First-principles data

Crystal & Symmetry & Theory & net spin moment [Bohr magnetons per atom] \\
\hline
Cs8At3Cl4 & C2/m & r2SCAN+rVV10 & 0.1 \\
Rb4MnPu3S8 & R-3m & r2SCAN+rVV10 & 0.6 \\
NbFe9Al2 & P4/mmm & r2SCAN & 1.6 \\
K2PuNb3O12 & R-3m & r2SCAN+U & 0.0 \\
FeRh3Ga2 & P-3m1 & r2SCAN & 0.7 \\
manganese thiocyanate & C2/m & r2SCAN+rVV10 & 0.0 \\
Zr6FeZn2 & P-62m & r2SCAN & 0.0 \\
FeNiRuAl & F-43m & r2SCAN & 1.1 \\
Y3SeO7 & C2221 & r2SCAN & 0.0 \\
RbTlNpF6 & P-31c & r2SCAN+U & 0.3 \\
K3Zn2NiF9 & P-3m1 & r2SCAN+U & 0.0 \\
Cs2TcI2Br4 & I4/mmm & r2SCAN+rVV10 & 0.0 \\
NaMgIrO4 & Imma & r2SCAN & 0.0 \\
BaBePuN3 & P21/m & r2SCAN & 0.5 \\
VMoRu & P4/nmm & r2SCAN & 0.0 \\
Ra2MnUO6 & Fm-3m & r2SCAN+U & 0.5 \\